Computed values

γ′-Cu3Al, (010) in-plane biaxial strain of +1% by DFT-LDA → density of states within about 0.2 eV of the Fermi energy 0.329 states/eV per atom
hexagonal close-packed Ru by GFN1-xTB (tight binding) → arithmetic mean of the Voigt and Reuss shear moduli 145.3 GPa, E_Hill 355.9 GPa, C11 412.1 GPa, C12 114.6 GPa, C13 105.1 GPa, C33 462.9 GPa [experimental value: shear modulus 173 GPa (hcp), Young's modulus 412 GPa (approximate), C11 562.6 GPa (hcp, single crystal, 298 K, adiabatic), C12 187.4 GPa (hexagonal, single crystal, 293 K, ultrasonic), C13 168.2 GPa (hcp), C33 624.2 GPa (hcp, single crystal, 298 K, adiabatic)]
ZrSiC2 in P3m1, P3m1 order with 38% unlike pairs by GGA-PBE → calculated Eg 0.93 eV
cubic BaTiO3 in Pm-3m, No. 221, +4.5% uniaxial strain parallel to [001] by PBE+U → effective mass of electrons 0.69 m_e [experimental value: unstrained BaTiO3 (P4mm): electron mass 6.5 m_e]